A neutral Mo-on-Ag antisite (Mo<sub>Ag</sub>) (site 2 of 2) in Mo<sub>12</sub>PtAg<sub>2</sub>Al (P2/m, no. 10) (periodic cell with 32 atoms) was studied in BEEF-vdW, where its near-Fermi-level density of states (DOS, window half-width ≈ 0.4 eV) equals 0.802 states/eV per atom. A neutral W-on-Mo antisite (W<sub>Mo</sub>) in W<sub>2</sub>MoN<sub>3</sub> (P-6m2, no. 187) (periodic cell with 24 atoms) was studied in DFT (PBEsol), where its near-Fermi-level density of states (DOS, window half-width ≈ 0.4 eV) equals 0.477 states/eV per atom. A neutral W-on-Sn antisite (W<sub>Sn</sub>) (site 2 of 2) in WPd<sub>12</sub>Sn<sub>3</sub> (P4/mmm, no. 123) (periodic cell with 32 atoms) was studied in r²SCAN+SOC, where its near-Fermi-level density of states (DOS, window half-width ≈ 0.4 eV) equals 0.634 states/eV per atom. U<sub>2</sub>W (I4/mmm, no. 139) was studied in hybrid DFT (HSE06), where its near-Fermi-level density of states (DOS, window half-width ≈ 0.4 eV) equals 1.424 states/eV per atom. Within MS-PBEl, a neutral Al-on-Pt antisite (Al<sub>Pt</sub>) (next to 8 Pt and 4 Ta) in TaPt<sub>6</sub>Al (P4/mmm, no. 123) (periodic cell with 32 atoms) is found to have a near-Fermi-level density of states (DOS, window half-width ≈ 0.4 eV) of 0.458 states/eV per atom. Within DFT (r2SCAN), a neutral interstitial N atom (N<sub>i</sub>) in iridium (C2/m, no. 12) (periodic cell with 27 atoms) is found to have a near-Fermi-level density of states (DOS, window half-width ≈ 0.4 eV) of 0.959 states/eV per atom. Within rev-vdW-DF2, a neutral interstitial C atom (C<sub>i</sub>) in Cr<sub>8</sub>Ru (I4/mmm, no. 139) (periodic cell with 27 atoms) is found to have a near-Fermi-level density of states (DOS, window half-width ≈ 0.4 eV) of 1.038 states/eV per atom. Fe<sub>7</sub>Rh (Im-3m, no. 229) was studied in OFR2, where its near-Fermi-level density of states (DOS, window half-width ≈ 0.4 eV) equals 0.858 states/eV per atom, its spin polarization around the Fermi energy equals -8.22 % and its maximum site-projected spin moment equals 2.677 μ_B. Within OFR2, Ti<sub>5</sub>ZnSb<sub>2</sub> (I4/mcm, no. 140) is found to have a near-Fermi-level density of states (DOS, window half-width ≈ 0.4 eV) of 0.973 states/eV per atom. V<sub>4</sub>Mo<sub>2</sub>MnFe (Pmm2, no. 25) was studied in vdW-DF (remark: doubtful: the average over energy may be far from the value at the Fermi level itself, and can even change the other way), where its near-Fermi-level density of states (DOS, window half-width ≈ 0.4 eV) equals 0.756 states/eV per atom. TiAgAl<sub>3</sub> (R3m, no. 160) was studied in DFT (PBEsol), where its near-Fermi-level density of states (DOS, window half-width ≈ 0.4 eV) equals 0.573 states/eV per atom. Within r²SCAN+rVV10, Nb<sub>2</sub>CoIr<sub>5</sub> (I4/mmm, no. 139) is found to have a near-Fermi-level density of states (DOS, window half-width ≈ 0.4 eV) of 0.466 states/eV per atom and a mixing enthalpy with respect to Pm-3m NbIr<sub>3</sub> and Pm-3m NbCo<sub>3</sub> of 11.95 meV/atom.